Zr6FeBi2 (P-62m)
functional: r2SCAN meta-GGA
formation energy from the elements: -0.32 eV per atom

Ba2SrY3Ag3In3 (Imm2)
functional: OFR2
remark: doubtful: it includes the strain energy of another functional's geometry
formation energy from the elements: -0.28 eV per atom

YAu3B2 (P6/mmm)
functional: DFT-LDA
remark: doubtful: it includes the strain energy of another functional's geometry
formation energy from the elements: 0.10 eV per atom

Ti5V (Amm2)
functional: DFT (PBEsol)
formation energy from the elements: 0.06 eV per atom